Within r²SCAN, intermetallic Pt2PdZn4 (I4/mmm) is found to have a DOS near E_F (about ±0.4 eV) of 0.262 states/eV per atom.
Within HISS, intermetallic RuRh2Pt (I4/mmm) is found to have a DOS near E_F (about ±0.4 eV) of 0.773 states/eV per atom.
Within N12, Li substituting for Zn in Mg5ZnGa2 (P63/mmc) (1 in 6) is found to have a DOS near E_F (about ±0.4 eV) of 0.298 states/eV per atom.
intermetallic MgNi4Al8 (C2/m) was studied in r²SCAN, where its DOS near E_F (about ±0.4 eV) equals 0.309 states/eV per atom.